Calculated properties

Q: What does our DFT code (LDA) give for (2/3 CN + 1/3 Br)/3C-SiC(111) (Si face, ε = −3%)?
A: The grafting energy is 0.0673 eV per site, the ionisation potential is 9.17 eV and the electron affinity is 8.09 eV.

Q: What does PBEsol give for a silicon (111) surface strained by +2% with hydrogen on two thirds of its sites and OH on the rest?
A: The grafting energy is -0.154 eV per site.

Task: estimate the PBEsol result for CN/Si(111).
Answer: grafting energy 0.0920 eV per site

Task: estimate the PBEsol result for diamond (111) terminated with 2/3 H and 1/3 OH under −1.5% strain.
Answer: grafting energy 0.310 eV per site

Task: estimate the PBEsol result for Si(111) terminated with 1/3 ML each of CF₃, F and N at +3% strain.
Answer: grafting energy 0.742 eV per site

Task: estimate the PBEsol result for the NC-functionalized silicon face of −2.3%-strained 3C-SiC(111).
Answer: grafting energy -0.175 eV per site

Q: What does VASP (PBE) give for the Si(111) surface with 2/3 ML of H and 1/3 ML of P at a strain of −2%?
A: The grafting energy is -0.105 eV per site, the ionisation potential is 4.65 eV and the electron affinity is 4.29 eV.

Q: What does our DFT code (LDA) give for a silicon (111) surface strained by −3% with CH₃ groups on two thirds of its sites and fluorine on the rest?
A: The grafting energy is -0.164 eV per site.

Q: What does our DFT code (LDA) give for a silicon (111) surface strained by +2% with hydrogen on two thirds of its sites and SH on the rest?
A: The grafting energy is -0.157 eV per site and the electron affinity is 4.54 eV.

Task: estimate the PBEsol result for ⅔ OCH3 + ⅓ F on Si(111) at +1% strain.
Answer: grafting energy -0.606 eV per site

Q: What does our DFT code (LDA) give for Si(111) with mixed F/H/OLi termination (1/3 ML each) under −3% strain?
A: The grafting energy is -0.898 eV per site and the ionisation potential is 3.37 eV.

Q: What does our DFT code (LDA) give for H/Br co-terminated diamond (111) (66.7% H, 33.3% Br, ε = −1.5%)?
A: The grafting energy is 0.218 eV per site and the ionisation potential is 5.16 eV.

Task: estimate the DFT code (LDA) result for Si(111) with mixed Br/H/SiH₃ termination (1/3 ML each) under −1% strain.
Answer: grafting energy -0.353 eV per site, ionisation potential 4.96 eV and electron affinity 4.58 eV

Task: estimate the PBEsol result for ⅓ H + ⅓ OLi + ⅓ SH on the Si face of 3C-SiC(111) at −3% strain.
Answer: grafting energy -0.857 eV per site

Task: estimate the PBEsol result for ⅓ F + ⅓ H + ⅓ OLi on diamond (111) at +3% strain.
Answer: grafting energy 0.446 eV per site

Task: estimate the PBEsol result for F adsorbed on the Si-terminated 3C-SiC(111) surface strained by −0.5%.
Answer: grafting energy -1.12 eV per site

Q: What does PBEsol give for the (111) C face of zinc-blende SiC strained by −2.3% with CN, NC and phosphorus each occupying a third of the surface sites?
A: The grafting energy is 0.569 eV per site.

Q: What does PBEsol give for ⅓ CH3 + ⅓ H + ⅓ SH on Si(111) at +2% strain?
A: The grafting energy is -0.0413 eV per site.

Q: What does our DFT code (LDA) give for Cl, F and N on −2%-strained Ge(111) at one-third monolayer each?
A: The grafting energy is 0.678 eV per site, the ionisation potential is 5.95 eV and the electron affinity is 5.95 eV.

Q: What does PBEsol give for ⅓ CH3 + ⅓ H + ⅓ OLi on diamond (111)?
A: The grafting energy is 0.919 eV per site.

Q: What does PBEsol give for a germanium (111) surface strained by +2.5% with CH₃ groups on two thirds of its sites and hydrogen on the rest?
A: The grafting energy is 0.304 eV per site.

Task: estimate the VASP (PBE) result for ⅓ H + ⅓ NC + ⅓ OH on the C face of 3C-SiC(111).
Answer: grafting energy 0.846 eV per site, ionisation potential 7.86 eV and electron affinity 6.52 eV

Task: estimate the PBEsol result for H adsorbed on the Si-terminated 3C-SiC(111) surface strained by +1%.
Answer: grafting energy 0.000 eV per site

Task: estimate the PBEsol result for Ge(111) terminated with 2/3 P and 1/3 CN.
Answer: grafting energy 0.569 eV per site

Task: estimate the VASP (PBE) result for Si-face 3C-SiC(111) terminated with 2/3 F and 1/3 Cl under +2.5% strain.
Answer: grafting energy -0.947 eV per site and ionisation potential 7.42 eV

Task: estimate the PBEsol result for Si-face 3C-SiC(111) with mixed As/H/NH₂ termination (1/3 ML each) under −3% strain.
Answer: grafting energy 0.317 eV per site

Q: What does our DFT code (LDA) give for Ge(111) with mixed Br/N/OH termination (1/3 ML each) under +2.5% strain?
A: The grafting energy is 0.956 eV per site, the ionisation potential is 5.63 eV and the electron affinity is 5.63 eV.